Computed values

According to r2SCAN, a MnFe4Ni(010) slab [Amm2] (slab thickness = 7.1 Å) (remark: doubtful) has a work function of 3.82 eV. According to HSE06, a Te_Se center (site 2 of 3) in La3MnGaSe7 [P6_3] (1 out of 28) (remark: not the ground state) has a calculated widest gap near the Fermi level of 2.431 eV, a calculated gap between filled and empty levels of 2.431 eV, a net spin moment of the cell of 20 μB and a largest spin moment on one atom of 4.564 μB. At the optPBE-vdW level, BiGaO3 [R-3] shows a calculated smallest direct gap of 3.245 eV. At the r2SCAN level, MgNb2C [Cm] shows a bulk modulus of 131 GPa. According to HISS, a 2D form of CoFCl has an ionization energy of 8.54 eV. According to MS-B86bl, a Sc_Ga center in D019 Fe3Ga [P6_3/mmc] (1 out of 6) has a density of states within about 0.4 eV of the Fermi level of 0.643 states/eV per atom, a spin polarisation near the Fermi level of -39.79 %, a net spin moment of the cell of 42.79 μB and a largest spin moment on one atom of 2.458 μB. At the PBEsol+D3(BJ) level, an As_N center (site 3 of 3) in Mg2GaPN4 [Pmn2_1] (1 out of 16) (remark: doubtful: it includes the strain energy of another functional's geometry) shows a substitution energy of 3.07 eV. At the PBEsol+DMFT level, thortveitite-type Mn2P2O7 (remark: not the ground state) shows a largest lasting moment of a d shell in the paramagnet of 4.873 μB and a largest instantaneous moment of a d shell of 4.886 μB. At the HSE06 level, the (001) surface of BaCu2HfSe4 [I222] (4.2 Å film) shows an ionization energy of 5.97 eV. At the HSE12s level, an Ag_Cu center in ScPd2Cu [P4/mmm] (1 out of 8) shows a density of states within about 0.4 eV of the Fermi level of 0.281 states/eV per atom. At the r2SCAN level, a Ta4In(100) slab [C2/m] (slab thickness = 20.3 Å) shows a surface energy of 3.44 J/m2. According to r2SCAN+SOC, Fr2NbSeBr5 [I4mm] (remark: doubtful: it includes the strain energy of another functional's geometry) has a formation energy of -1.59 eV/atom. According to PBEsol, a film, in (110) orientation, of TaCuZn2 (≈8 Å thick, Cu → Co substitution at the outermost Cu sites) has a net magnetic moment of 0.15 μB/atom. According to HSE06, a Ga_Ir⁰ center in Zr3Ir2NiZn2Ga [Cm] (27-atom cell, μi = μi(pure element)) (remark: doubtful: it includes the strain energy of another functional's geometry) has a formation energy of 0.83 eV. According to rVV10, a V_Br⁰ center in PdSe6Br2 [P-1] (27 atoms/cell) has a net spin moment of the cell of 1 μB and a largest spin moment on one atom of 0.404 μB. According to PBEsol, a Hg_Ga center in Mg3Ru3Ga2B [P31m] (1 out of 6) has a substitution energy of 0.97 eV. At the HSE06 level, an O_i⁰ center in ordered Ga0.75Al0.25P0.5As0.5 [Amm2] (32-atom cell, μi = μi(pure element)) (remark: doubtful: it includes the strain energy of another functional's geometry) shows a formation energy of -1.81 eV. According to r2SCAN, Mg2TiPd9 [P4/mmm] has a lattice constant a of 3.916 Å and a lattice constant c of 11.78 Å. At the MACE-MPA-0 (machine-learned potential) level, a neutral Fe vacancy in Mg2Fe3P [R-3m] (24-atom cell, from the pure elements) (remark: not the ground state) shows a formation energy of 0.93 eV. At the TPSS level, a neutral W vacancy in WO3 [P-421m] (32-atom cell, W-rich) (remark: doubtful: it includes the strain energy of another functional's geometry) shows a formation energy of 12.60 eV. At the SOGGA level, RbKSrCr2O8 [R3m] shows a mean electron effective mass of 2.68 m_e. According to BLYP, a KMnCl3(100) slab [P4/mbm] (slab thickness = 6.9 Å) (remark: not the ground state) has a net magnetic moment of 1.00 μB/atom. At the DD-r2SCANH level, chalcopyrite AgAlSe2 [I-42d] shows a calculated widest gap near the Fermi level of 2.764 eV and a calculated gap between filled and empty levels of 2.764 eV. In experiments on it, the band gap is 2.55 eV (chalcopyrite). According to HSEsol, the (100) surface of Hf2CoSn [P21/m] (10.9 Å film) has a calculated band gap of 0.00 eV.